DFT results

compound, symmetry, theory, remark, lowest zone-center optical phonon frequency (negative if imaginary) [cm⁻¹]
ZnSi2O5, "Cmcm, no. 63", rigid-ion Morse (force field), doubtful: it relaxed to a cell whose proportions differ from the given one's by over 8%, -65.38